DFT (r2SCAN) run on Pd2Ni [C2/m, monoclinic] finished: net magnetic moment = 0.50 μB/atom
DFT-PBEsol run on Hf3Cr2N5 [I4/mmm], (110) surface, 8.8 Å film finished: net magnetic moment = 0.61 μB/atom
v2-sregTM run on BaSrVO4 [Cmcm] finished: net magnetic moment = 0.14 μB/atom
DFT (r2SCAN) run on Sc3MnAl3Si2 [P-62m], (10-10) surface, 22.8 Å film (remark: not the ground state) finished: net magnetic moment = 0.25 μB/atom